First-principles data

We ran HSE06 on InPd6YGd [P3m1, #156] and found that its mixing energy relative to Gd2Pd6In and Y2Pd6In in the P-3m1 structure is 0.369 meV/atom, its ν_VRH is 0.405, its longitudinal sound velocity vl (polycrystalline) is 3.815 km s⁻¹, its aggregate shear-wave velocity VS is 1.524 km s⁻¹ and its θD from elastic constants is 192.7 K.